## δ3-molybdenum mononitride, tungsten atom occupying a molybdenum lattice site (WMo) (site 1 of 2), site fraction 1/16
DFT-PBEsol results
lattice parameter a: 5.684 Å
unit cell dimension c: 5.626 Å
mean dopant-site bond length (CN = 6): 2.154 Å
change in average atomic volume: 0.094 %

## Zr3STe5 (No. 156)
PBE+D3(BJ) results
DOS within ~0.4 eV of EF: 0.323 states/eV per atom

## BiPt2Lu2Sb (No. 160), (11-20) surface, 9.2 Å thick layer
DFT-PBE results
E_vac − E_CBM: 3.37 eV

## rhodium dioxide (No. 136), (110) surface, 12.7 Å thick layer
DFT-r2SCAN results
⟨dNN⟩: 1.939 Å
vertical distance between the film's topmost and bottommost nuclei: 11.99 Å
minimum interatomic distance: 1.892 Å